At the rev-vdW-DF2 level, Sr(NO$_{3}$)$_{2}$ (space group Pa$\bar{3}$, no. 205) shows an elastic constant C33 of 46.2 GPa, an elastic constant C44 of 19.1 GPa and an elastic constant C66 of 19.1 GPa. Experiment gives it a C44 of 14.32 GPa (single crystal).
At the SCAN level, YAG (Y$_{3}$Al$_{5}$O$_{12}$) shows an elastic constant C33 of 340 GPa, an elastic constant C44 of 115 GPa and an elastic constant C66 of 115 GPa. In experiments on it, the C44 is 113.7 GPa (single crystal).